compound & space group & case & method & result \\
\hline
URhGa$_5$ & P4/mmm & under uniaxial strain of +2.4% in the [100] direction, other dimensions fixed & r²SCAN & mean distance to the nearest neighbour 2.661 Å; shortest distance from U to its first shell of neighbours 2.939 Å; longest distance from U to its first shell of neighbours 3.360 Å \\
C$_6$H$_{10}$Cl$_4$N$_4$Pt & P$\bar{1}$ & P = 2 GPa & HISS & mean electron mass 2.44 m_e \\
ordered MnGaAl$_{0.5}$In$_{0.5}$ & Pmm2 & Pmm2 site ordering, fraction of unlike pairs = 100% & PBEsol & net moment 0.46 μB/atom \\
Nb3Cr2 & P4/mmm & - & PBEsol & density of states within about 0.2 eV of the Fermi level 0.962 states/eV per atom \\